DFT (LDA) gives a cobalt atom occupying a tungsten lattice site in intermetallic WAl$_5$ (space group P6$_3$22, No. 182) (dopant: Co, 25%) a N(E) within ~0.4 eV of E$_F$ of 0.333 states/eV per atom.